{"formula": "amorphous In-Ga-Zn oxide (In:Ga:Zn = 2:3:1)", "case": "O atom (neighbours Ga at 1.87 Å (which has 4 O), Ga at 1.88 Å (4 O), Ga at 1.92 Å (4 O); 2.9 Å from the defect) at an O vacancy (charge 0; the missing O was bonded to 1 In and 2 Ga; nearest metals Ga at 1.6 Å, In at 1.7 Å, Ga at 2.8 Å, Ga at 3.2 Å and Ga at 3.6 Å)", "xc": "LAK on r2SCAN geometries", "remark": "such values missed their lab check; a learned potential made the glass; includes a lasting rearrangement of the glass", "¹⁷O NMR quadrupolar coupling parameter C_Q [MHz]": 3.77, "η (EFG)": 0.06}
{"formula": "amorphous In-Ga-Zn-O (In:Ga:Zn = 4:1:1)", "case": "O atom (bonded to 1 In and 2 Zn at 1.88 to 2.07 Å), quenched sample no. 7, free of defects", "xc": "r2SCAN with semicore states", "remark": "such values missed their lab check; a learned potential made the glass", "¹⁷O NMR quadrupolar coupling parameter C_Q [MHz]": 5.30}
{"formula": "amorphous In-Ga-O with In:Ga = 1:5", "case": "O atom (bonded to 1 In and 2 Ga; 3.68 Å from the defect) at interstitial H (charge -1; as a hydroxyl; nearest metals Ga at 2.3 Å, Ga at 2.6 Å, In at 2.7 Å, Ga at 2.8 Å and Ga at 3.1 Å)", "xc": "LAK on r2SCAN geometries", "remark": "such values missed their lab check; a learned potential made the glass; metals trap two of the electrons, and in HSE06 such forms are almost never as stable as charge +1", "¹⁷O NMR quadrupolar coupling parameter C_Q [MHz]": 4.57}
{"formula": "amorphous In-Zn-O with In:Zn = 2:1", "case": "O atom (bonded to 3 In and 1 Zn; 2.97 Å from the defect) at interstitial H (charge -1; as a hydroxyl; nearest metals In at 2.4 Å, In at 2.5 Å, In at 2.6 Å, Zn at 2.6 Å and In at 2.9 Å)", "xc": "HSE06 on r2SCAN geometries", "remark": "such values missed their lab check; a learned potential made the glass; the structure isn't a minimum in HSE06; it may ionize in a larger cell; metals trap two of the electrons, and in HSE06 such forms are almost never as stable as charge +1; includes a lasting rearrangement of the glass; the sign means little, as η is near 1", "¹⁷O NMR quadrupolar coupling parameter C_Q [MHz]": 1.79}